VTe4 (vanadium telluride) in C2/c, no. 15; HSE06+D3(BJ); largest atomic spin magnetic moment 1.958 Bohr magnetons
2H-vanadium(IV) telluride; BEEF-vdW; largest atomic spin magnetic moment 1.070 Bohr magnetons